## amorphous InGaZnO₄, O atom (bonded to 3 In and 1 Zn at 1.99 to 2.38 Å), quenched structure 6, no defects
r²SCAN with semicore states results
remark: such values missed their lab check; a learned potential made the glass
NQCC C_Q for ¹⁷O: -2.97 MHz